ωB97M-V//r²SCAN+rVV10 run on methylated amorphous SiO2 (a model of SiOCH), with 2.8 Si-CH3 and 1.4 OH per nm², AlCl3 adsorbed on a full inhibitor layer of (dimethylamino)trimethylsilane (bound by SiMe3(NMe2) + H* → SiC3H9* + C2H7N; 0.7 per nm²), 1.45 nm² cell (remark: not checked against measurements; one patch of a glass that a learned potential made; the slab may have a lower form) finished: adsorption energy for molecular (undissociated) adsorption, negative if favourable = -1.26 eV